Calculations on the (010) surface of FeNiB2 (Pmn21) (10.2 Å film) with GGA-PBEsol (remark: doubtful) yield an average nearest-neighbor distance ⟨d_NN⟩ of 1.940 angstrom, a slab thickness between the outermost nuclei of 9.060 angstrom and a shortest interatomic distance d_min of 1.809 angstrom.
Calculations on the (001) surface of Pt2Mo-type Ni2V (18.8 Å film) with GGA-PBEsol yield an average nearest-neighbor distance ⟨d_NN⟩ of 2.477 angstrom, a slab thickness between the outermost nuclei of 17.40 angstrom and a shortest interatomic distance d_min of 2.469 angstrom.
Calculations on the (001) surface of rutile chromium(IV) oxide (P4_2/mnm, no. 136) (7.2 Å film) with GGA-PBEsol yield an average nearest-neighbor distance ⟨d_NN⟩ of 1.776 angstrom, a slab thickness between the outermost nuclei of 6.234 angstrom and a shortest interatomic distance d_min of 1.699 angstrom.
Calculations on the (10-10) surface of tungsten mononitride (P6_3/mmc, no. 194) (9.8 Å film) with GGA-PBEsol yield an average nearest-neighbor distance ⟨d_NN⟩ of 2.123 angstrom, a slab thickness between the outermost nuclei of 8.598 angstrom and a shortest interatomic distance d_min of 2.100 angstrom.
With GGA-PBEsol, we obtain for the (10-10) surface of wurtzite HgTe (P63mc) (12.0 Å film) an average nearest-neighbor distance ⟨d_NN⟩ of 2.773 angstrom, a slab thickness between the outermost nuclei of 9.794 angstrom and a shortest interatomic distance d_min of 2.711 angstrom.
With r²SCAN, we obtain for a two-dimensional crystal of Mo3S2SeTe3 an average nearest-neighbor distance ⟨d_NN⟩ of 2.536 angstrom, a thickness between the outermost atoms of 3.509 angstrom, an a-axis lattice constant of 5.872 angstrom, an average nearest-neighbor distance around Se (CN = 3) of 2.567 angstrom and an average nearest-neighbor distance around S (CN = 3) of 2.426 angstrom.
Calculations on the (11-20) surface of gallium aluminum oxide GaAlO3 (R3c, no. 161) (9.9 Å film) with GGA-PBE yield an average nearest-neighbor distance ⟨d_NN⟩ of 1.871 angstrom, a slab thickness between the outermost nuclei of 9.453 angstrom and a shortest interatomic distance d_min of 1.769 angstrom.
Calculations on the (100) surface of intermetallic AuGa (Pnma, no. 62) (9.3 Å film) with GGA-PBE yield an average nearest-neighbor distance ⟨d_NN⟩ of 2.627 angstrom, a slab thickness between the outermost nuclei of 8.156 angstrom and a shortest interatomic distance d_min of 2.604 angstrom.
With LDA, we obtain for the (100) surface of LiAg3 (I4/mmm) (3.9 Å film) an average nearest-neighbor distance ⟨d_NN⟩ of 2.704 angstrom, a slab thickness between the outermost nuclei of 2.343 angstrom and a shortest interatomic distance d_min of 2.682 angstrom.
With GGA-PBEsol, we obtain for a sheet of In2Ga2SeS3 an average nearest-neighbor distance ⟨d_NN⟩ of 2.451 angstrom, a thickness between the outermost atoms of 5.078 angstrom, an a-axis lattice constant of 3.738 angstrom, a b of 6.467 angstrom, an average nearest-neighbor distance around S (CN = 3) of 2.423 angstrom and an average nearest-neighbor distance around Se (CN = 3) of 2.591 angstrom.
Calculations on a two-dimensional crystal of titanium tin molybdenum selenide Ti2Sn2MoSe10 (C2, no. 5) (2 layers) with rev-vdW-DF2 (remark: doubtful: the cells may differ in a second way, such as a distortion that only some of them made, so their differences needn't come from the stated change) yield an average nearest-neighbor distance ⟨d_NN⟩ of 2.535 angstrom, a thickness between the outermost atoms of 9.289 angstrom and an average layer-to-layer distance of 5.990 angstrom.
With GGA-PBE, we obtain for the (001) surface of scandium aluminum nitride Sc2AlN3 (I4/mmm, no. 139) (6.5 Å film) an average nearest-neighbor distance ⟨d_NN⟩ of 2.059 angstrom, a slab thickness between the outermost nuclei of 4.149 angstrom and a shortest interatomic distance d_min of 2.044 angstrom.
With GGA-PBEsol, we obtain for the (110) surface of CrB4 (Immm) (9.7 Å film) (remark: doubtful) an average nearest-neighbor distance ⟨d_NN⟩ of 1.775 angstrom, a slab thickness between the outermost nuclei of 8.000 angstrom and a shortest interatomic distance d_min of 1.641 angstrom.
Calculations on the (10-10) surface of Ti (P6/mmm) (5.1 Å film) with LDA yield an average nearest-neighbor distance ⟨d_NN⟩ of 2.730 angstrom, a slab thickness between the outermost nuclei of 3.184 angstrom and a shortest interatomic distance d_min of 2.730 angstrom.
Calculations on the (11-20) surface of InGaSbBi (R3m) (9.1 Å film) with GGA-PBEsol yield an average nearest-neighbor distance ⟨d_NN⟩ of 2.731 angstrom, a slab thickness between the outermost nuclei of 7.947 angstrom and a shortest interatomic distance d_min of 2.654 angstrom.
Calculations on the (11-20) surface of In3P2Sb (P3m1, no. 156) (6.6 Å film) with GGA-PBE yield an average nearest-neighbor distance ⟨d_NN⟩ of 2.616 angstrom, a slab thickness between the outermost nuclei of 5.338 angstrom and a shortest interatomic distance d_min of 2.543 angstrom.